crystal  symmetry  functional  ε′(633 nm)  imaginary part of the dielectric function at 633 nm
Mn6Ga2C  P4/mmm, tetragonal  r2SCAN  4.6  18
CaY3  P-6m2, hexagonal  r2SCAN  -3.0  18
CeAm2O6  P-3m1, trigonal  r2SCAN  2.8  1.5
MoNi2Pt  Pnma  r2SCAN  6.5  48
FePt  I41/amd  r2SCAN  0.24  23
La2Pd3AgAs4  P-4m2  r2SCAN  5.3  15
Zr6RhN  P-1, triclinic  r2SCAN  0.75  24
Ba4GeSI2  P2/m  r2SCAN+rVV10  5.5  3.3
SrScMg4  F-43m  r2SCAN  0.94  7.9
La2Pd3ZnSn4  P-4m2, tetragonal  r2SCAN  -2.2  17
Y5GaTe4  I4/m, tetragonal  r2SCAN+rVV10  3.6  8.4
Hf3Ni2Ge3  Cmcm, orthorhombic  r2SCAN  4.2  18
YMg5Cu2  Immm, orthorhombic  r2SCAN  -11  16
NiZn2  Pnma, orthorhombic  r2SCAN  -7.9  15
Y2Rh6SiB  Fm-3m  r2SCAN  4.1  28
CrCuAl2  P4/mmm, tetragonal  r2SCAN  2.0  20
YbNiSn  Pnma  r2SCAN  -1.7  16
Ta2Ga  I4/mcm, tetragonal  r2SCAN  8.1  24
MgHf6Zr  Amm2, orthorhombic  r2SCAN  0.18  21
YbMgAu  Pnma, orthorhombic  r2SCAN  -10  15
Sc2ZnGa2  P4/mbm, tetragonal  r2SCAN  -3.7  19
LaIn2Ge  P4mm, tetragonal  r2SCAN  4.1  27
MgFe2Rh4Al  P4/mmm, tetragonal  r2SCAN  7.1  32
BaAlBi2  P4/nmm, tetragonal  r2SCAN+rVV10  7.4  8.5
eta-Hf3N2  R-3m, rhombohedral  r2SCAN  -1.1  16
CoBe2  Cmcm  r2SCAN  3.5  20
Nb11W5  Pm-3m, cubic  r2SCAN  -2.7  21
full-Heusler YPd2Sb  -  r2SCAN  -5.0  26
dhcp Co  P63/mmc  r2SCAN  -10  31
Ba6Bi2NS  Fm-3m, cubic  r2SCAN+rVV10  11  5.5
Sc4Ru3Cu  P4/mmm, tetragonal  r2SCAN  -1.7  16
Mg2AuGe  P4/mmm, tetragonal  r2SCAN  -24  6.1